{"compound": "gaseous MoOCl(OiPr)⁻", "system": "doublet, anion of: chloro(isopropoxo)oxomolybdenum", "method": "ωB97X-D3(BJ)", "E_ZPE [eV]": 2.766}